Simulation summary

Compound, Case, Functional, Remark, ¹⁷O QCC (C_Q) [MHz]
amorphous InGaZnO4, "O atom (bonded to 2 Ga and 1 Zn at 1.85 to 1.95 Å) (the lower in coupling of 2 such), defect-free, quenched sample 8", r2SCAN with semicore states, such values missed their lab check; a learned potential made the glass, 3.82